crystal, symmetry, method, lowest optical phonon at the zone centre (negative if imaginary) [cm⁻¹]
tetragonal titanium vanadium oxide (TiVO4), #119, GGA-PBE, 52.69
trigonal cobalt zinc telluride (CoZnTe2), #164, SevenNet-l3i5 (machine-learned potential), 30.40
orthorhombic intermetallic Fe2PtPd, #47, GGA-PBEsol, 92.33
monoclinic Ge1 Si1 Ti1 Zr1, #11, PET-MAD-S 1.6 (machine-learned potential), 116.9
monoclinic ordered NiGe0.5Si0.5, #4, PET-OMat-S (machine-learned potential), 87.57
monoclinic C2 K1 La1 O6, #8, MACE-MPA-0+D3(BJ) (machine-learned potential), 75.25
hexagonal intermetallic IrCuAl2, #186, GGA-PBEsol, 59.21
monoclinic intermetallic MgAl4, #12, MEAM (force field), 144.2
hexagonal ordered Ta0.5Nb0.5C, #187, GGA-PBE, 109.1
tetragonal intermetallic V2MnFe, #123, MACE-MPA-0 (machine-learned potential), 155.2
trigonal magnesium mercury zinc telluride (MgHgZnTe3), #156, GGA-PBE, 23.34
CdHgSTe, R3m, PET-OMat-S (machine-learned potential), 16.31